Simulation summary

crystal, symmetry, theory, ratio of POP to total scattering rate for electrons in the pristine crystal at T = 300 K [%], "ratio of the maximum n-type power factor along the best axis to the worst-axis power factor at the same carrier concentration (AMSET, 300 K)", "n-type PF_max at 300 K (AMSET, best axis) [μW/(cm K²)]", electrical conductivity σ calculated with AMSET for 10¹⁹ cm⁻³ electron doping at 300 K [S/cm], electron mobility at n = 10¹⁹ cm⁻³ and 300 K (AMSET) [cm²/Vs]
ordered Sn0.5Ge0.5Te, "P2_1/m, No. 11", "AMSET without the carriers' screening of phonons (r²SCAN's bands fitted to HSE06's, with spin-orbit coupling)", 78, 17.9, 51.4, 371, 231